Calculations on h-BN-like GaN with 6.25% Ge and 2.08% compensating vacancies on the cation sublattice, constrained to be planar (zero stress, one Ga44Ge3N48 special quasirandom structure (SQS)) with r2SCAN meta-GGA (remark: not checked against measurements) yield an energy relative to the wurtzite phase of 457.2 meV per formula unit.